DFT results

titanium monoaluminide (space group P4/mmm, No. 123), suspended (001)-oriented film, 0.61 nm in thickness,, indices of the four-atom cell, 3 atomic layers, both faces Al-terminated, 300 K, current along [1-10] by RPBE on rescaled r²SCAN geometries (remark: not checked against measurements) → G_ball/W 3.03 G₀/nm, G_ballistic/A 0.381 ×10¹⁵ S/m², conductance per unit cross section relative to bulk in the ballistic limit 0.452, CRTA conductivity divided by the bulk value at identical τ 0.391
niobium monoarsenide (space group I41md, No. 109), suspended (001)-oriented film, 1.77 nm in thickness,, 12 atomic layers, unlike faces with the top one Nb-terminated, with 8.3 H atoms/nm² adsorbed in an ordered layer on the top face, 300 K, current along the more conductive in-plane <100> axis by RPBE on rescaled r²SCAN geometries (remark: not checked against measurements; functionals differ widely on its moments) → ballistic conductance per width G/W at -0.2 eV relative to the Fermi level 9.87 G₀/nm, ballistic conductance per width G/W at -0.1 eV relative to the Fermi level 10.3 G₀/nm, ballistic conductance per width G/W at +0.1 eV relative to the Fermi level 5.36 G₀/nm, ballistic conductance per width G/W at +0.2 eV relative to the Fermi level 3.46 G₀/nm
scandium trialuminide (space group Pm-3m, No. 221), suspended (100)-oriented film, 1.02 nm in thickness,, 5 atomic layers, both faces Al-terminated, 300 K, current along [011] by PBEsol on rescaled r²SCAN geometries (remark: not checked against measurements) → G_ball/W 6.82 G₀/nm, G_ballistic/A 0.519 ×10¹⁵ S/m², conductance per unit cross section relative to bulk in the ballistic limit 0.900, CRTA conductivity divided by the bulk value at identical τ 0.823
Co (space group Fm-3m), free-standing 1.73 nm thick (100) film, 10 atomic layers, 300 K, current along [011] by RPBE on rescaled PBEsol geometries (remark: not checked against measurements) → G_ball/W 31.9 G₀/nm, G_ballistic/A 1.39 ×10¹⁵ S/m², conductance per unit cross section relative to bulk in the ballistic limit 0.872, CRTA conductivity divided by the bulk value at identical τ 0.869, percentage of ballistic conductance carried by majority-spin electrons 38 %
niobium monophosphide (space group I41md, No. 109), suspended (112)-oriented film, 0.66 nm in thickness,, 6 atomic layers, unlike faces with the top one Nb-terminated, 300 K, current along [11-1] by r2SCAN (remark: not checked against measurements; magnetic here, unlike the bulk, perhaps spuriously; functionals differ widely on its moments) → ballistic conductance per width G/W at -0.2 eV relative to the Fermi level 1.43 G₀/nm, ballistic conductance per width G/W at -0.1 eV relative to the Fermi level 1.81 G₀/nm, ballistic conductance per width G/W at +0.1 eV relative to the Fermi level 1.10 G₀/nm, ballistic conductance per width G/W at +0.2 eV relative to the Fermi level 2.37 G₀/nm
Au (space group Fm-3m), free-standing 3.1 nm thick (111) film, 13 atomic layers, 300 K, current along [10-1] by PBEsol on rescaled r²SCAN geometries (remark: not checked against measurements) → G_ball/W 36.3 G₀/nm, G_ballistic/A 0.919 ×10¹⁵ S/m², conductance per unit cross section relative to bulk in the ballistic limit 1.00, CRTA conductivity divided by the bulk value at identical τ 0.947
tantalum monophosphide (space group I41md, No. 109), suspended (001)-oriented film, 1.14 nm in thickness,, 8 atomic layers, unlike faces with the top one Ta-terminated, 300 K, current along the more conductive in-plane <100> axis by PBEsol + non-self-consistent spin-orbit coupling on rescaled r²SCAN geometries (remark: not checked against measurements; functionals differ widely on its moments) → G_ball/W 9.52 G₀/nm, G_ballistic/A 0.651 ×10¹⁵ S/m², conductance per unit cross section relative to bulk in the ballistic limit 18.2, CRTA conductivity divided by the bulk value at identical τ 13.6
tungsten monocarbide (space group P-6m2, No. 187), suspended (0001)-oriented film, 2.41 nm in thickness,, 17 atomic layers, both faces W-terminated, 300 K, current along [11-20] by PBEsol on rescaled r²SCAN geometries (remark: not checked against measurements) → G_ball/W 10.9 G₀/nm, G_ballistic/A 0.353 ×10¹⁵ S/m², conductance per unit cross section relative to bulk in the ballistic limit 1.16, CRTA conductivity divided by the bulk value at identical τ 1.16
cobalt disilicide (space group Fm-3m, No. 225), suspended (110)-oriented film, 3.01 nm in thickness,, 16 atomic layers, 300 K, current along [1-10] by r2SCAN (remark: not checked against measurements) → G_ball/W 27.2 G₀/nm, G_ballistic/A 0.702 ×10¹⁵ S/m², conductance per unit cross section relative to bulk in the ballistic limit 0.879, CRTA conductivity divided by the bulk value at identical τ 0.754
iridium (space group Fm-3m, No. 225), suspended (110)-oriented film, 0.68 nm in thickness,, 5 atomic layers, with 9.5 Cl atoms/nm² adsorbed in an ordered layer on the top face, 300 K, current along [001] by PBEsol + non-self-consistent spin-orbit coupling on rescaled r²SCAN geometries (remark: not checked against measurements; functionals differ widely on its moments; the adsorbed atoms are so close that they probably repel and overlap) → G_ball/W 8.94 G₀/nm, G_ballistic/A 1.02 ×10¹⁵ S/m², conductance per unit cross section relative to bulk in the ballistic limit 0.525, CRTA conductivity divided by the bulk value at identical τ 0.220, ballistic conductance normalized to the clean-film value in the same crystallographic direction 0.950
NiSi2 (space group Fm-3m), free-standing 0.62 nm thick (111) film, 6 atomic layers, both faces Si-terminated and cut 0.78 Å above the next Ni layer, with 8 F atoms/nm² adsorbed in an ordered layer on the top face, 300 K, current along [1-21] by r2SCAN (remark: not checked against measurements) → G_ball/W 5.65 G₀/nm, G_ballistic/A 0.704 ×10¹⁵ S/m², conductance per unit cross section relative to bulk in the ballistic limit 1.23, CRTA conductivity divided by the bulk value at identical τ 1.30
Mo (space group Im-3m), free-standing 0.63 nm thick (100) film, 4 atomic layers, with 10.1 N atoms/nm² adsorbed in an ordered layer on the top face, 300 K, current along [011] by RPBE on rescaled r²SCAN geometries (remark: not checked against measurements; functionals differ widely on its moments) → ballistic conductance per width G/W at -0.2 eV relative to the Fermi level 7.95 G₀/nm, ballistic conductance per width G/W at -0.1 eV relative to the Fermi level 9.43 G₀/nm, ballistic conductance per width G/W at +0.1 eV relative to the Fermi level 10.2 G₀/nm, ballistic conductance per width G/W at +0.2 eV relative to the Fermi level 10.4 G₀/nm
metallic rhodium (space group Fm-3m, No. 225), suspended (111)-oriented film, 0.22 nm in thickness,, 1 atomic layer, 300 K, current along [1-21] by RPBE on rescaled r²SCAN geometries (remark: not checked against measurements) → G_ball/W 9.19 G₀/nm, G_ballistic/A 3.20 ×10¹⁵ S/m², conductance per unit cross section relative to bulk in the ballistic limit 1.42, CRTA conductivity divided by the bulk value at identical τ 1.50, percentage of ballistic conductance carried by majority-spin electrons 31 %
WSi2 (space group I4/mmm), free-standing 0.39 nm thick (001) film, 3 atomic layers, both faces Si-terminated and cut 1.29 Å above the next W layer, 300 K, current along [010] by RPBE on rescaled r²SCAN geometries (remark: not checked against measurements; a lower magnetic state may have been missed) → ballistic conductance per width G/W at -0.2 eV relative to the Fermi level 7.41 G₀/nm, ballistic conductance per width G/W at -0.1 eV relative to the Fermi level 7.89 G₀/nm, ballistic conductance per width G/W at +0.1 eV relative to the Fermi level 7.45 G₀/nm, ballistic conductance per width G/W at +0.2 eV relative to the Fermi level 7.94 G₀/nm
Nb (space group Im-3m), free-standing 0.23 nm thick (110) film, 1 atomic layer, 300 K, current along [1-1-1] by r2SCAN (remark: not checked against measurements) → ballistic conductance per width G/W at -0.2 eV relative to the Fermi level 6.74 G₀/nm, ballistic conductance per width G/W at -0.1 eV relative to the Fermi level 7.03 G₀/nm, ballistic conductance per width G/W at +0.1 eV relative to the Fermi level 7.61 G₀/nm, ballistic conductance per width G/W at +0.2 eV relative to the Fermi level 7.91 G₀/nm
titanium(III) nitride (space group Fm-3m, No. 225), suspended (100)-oriented film, 0.64 nm in thickness,, 3 atomic layers, with 5.6 N atoms/nm² adsorbed in an ordered layer on the top face, 300 K, current along [011] by PBEsol on rescaled r²SCAN geometries (remark: not checked against measurements) → G_ball/W 7.36 G₀/nm, G_ballistic/A 0.904 ×10¹⁵ S/m², conductance per unit cross section relative to bulk in the ballistic limit 0.712, CRTA conductivity divided by the bulk value at identical τ 0.580, ballistic conductance normalized to the clean-film value in the same crystallographic direction 0.756
osmium (space group P63/mmc, No. 194), suspended (0001)-oriented film, 4.1 nm in thickness,, 19 atomic layers, 300 K, current along [11-20] by PBEsol + non-self-consistent spin-orbit coupling on rescaled r²SCAN geometries (remark: not checked against measurements; a lower magnetic state may have been missed) → G_ball/W 62.3 G₀/nm, G_ballistic/A 1.18 ×10¹⁵ S/m², conductance per unit cross section relative to bulk in the ballistic limit 1.05, CRTA conductivity divided by the bulk value at identical τ 0.975
elemental ruthenium (space group P63/mmc, No. 194), suspended (0001)-oriented film, 0.85 nm in thickness,, 4 atomic layers, 300 K, current along [11-20] by PBEsol on rescaled r²SCAN geometries (remark: not checked against measurements) → ballistic conductance per width G/W at -0.2 eV relative to the Fermi level 19.9 G₀/nm, ballistic conductance per width G/W at -0.1 eV relative to the Fermi level 19.6 G₀/nm, ballistic conductance per width G/W at +0.1 eV relative to the Fermi level 20.1 G₀/nm, ballistic conductance per width G/W at +0.2 eV relative to the Fermi level 17.9 G₀/nm
molybdenum monophosphide (space group P-6m2, No. 187), suspended (0001)-oriented film, 1.75 nm in thickness,, 11 atomic layers, both faces Mo-terminated, 300 K, current along [11-20] by r2SCAN (remark: not checked against measurements) → ballistic conductance per width G/W at -0.2 eV relative to the Fermi level 14.2 G₀/nm, ballistic conductance per width G/W at -0.1 eV relative to the Fermi level 12.7 G₀/nm, ballistic conductance per width G/W at +0.1 eV relative to the Fermi level 11.6 G₀/nm, ballistic conductance per width G/W at +0.2 eV relative to the Fermi level 12.1 G₀/nm
elemental tantalum (space group Im-3m, No. 229), suspended (110)-oriented film, 1.17 nm in thickness,, 5 atomic layers, 300 K, current along [001] by RPBE on rescaled r²SCAN geometries (remark: not checked against measurements) → G_ball/W 23.3 G₀/nm, G_ballistic/A 1.53 ×10¹⁵ S/m², conductance per unit cross section relative to bulk in the ballistic limit 0.877, CRTA conductivity divided by the bulk value at identical τ 0.781
copper (space group Fm-3m, No. 225), suspended (110)-oriented film, 4.05 nm in thickness,, 32 atomic layers, 300 K, current along [1-10] by r2SCAN (remark: not checked against measurements) → ballistic conductance per width G/W at -0.2 eV relative to the Fermi level 59.5 G₀/nm, ballistic conductance per width G/W at -0.1 eV relative to the Fermi level 59.4 G₀/nm, ballistic conductance per width G/W at +0.1 eV relative to the Fermi level 60.9 G₀/nm, ballistic conductance per width G/W at +0.2 eV relative to the Fermi level 61.5 G₀/nm
AlIr (space group Pm-3m, No. 221), suspended (111)-oriented film, 0.78 nm in thickness,, 9 atomic layers, both faces Al-terminated, 300 K, current along [1-21] by PBEsol + non-self-consistent spin-orbit coupling on rescaled r²SCAN geometries (remark: not checked against measurements) → G_ball/W 5.41 G₀/nm, G_ballistic/A 0.539 ×10¹⁵ S/m², conductance per unit cross section relative to bulk in the ballistic limit 1.74, CRTA conductivity divided by the bulk value at identical τ 1.46
cobalt monoaluminide (space group Pm-3m, No. 221), suspended (111)-oriented film, 1.87 nm in thickness,, 23 atomic layers, both faces Al-terminated, 300 K, current along [10-1] by RPBE on rescaled PBEsol geometries (remark: not checked against measurements) → ballistic conductance per width G/W at -0.2 eV relative to the Fermi level 11.7 G₀/nm, ballistic conductance per width G/W at -0.1 eV relative to the Fermi level 11.4 G₀/nm, ballistic conductance per width G/W at +0.1 eV relative to the Fermi level 11.1 G₀/nm, ballistic conductance per width G/W at +0.2 eV relative to the Fermi level 10.5 G₀/nm
zirconium(III) nitride (space group Fm-3m, No. 225), suspended (100)-oriented film, 0.23 nm in thickness,, 1 atomic layer, 300 K, current along [011] by RPBE on rescaled r²SCAN geometries (remark: not checked against measurements; a slightly lower magnetic state may exist) → G_ball/W 4.49 G₀/nm, G_ballistic/A 1.51 ×10¹⁵ S/m², conductance per unit cross section relative to bulk in the ballistic limit 1.36, CRTA conductivity divided by the bulk value at identical τ 0.753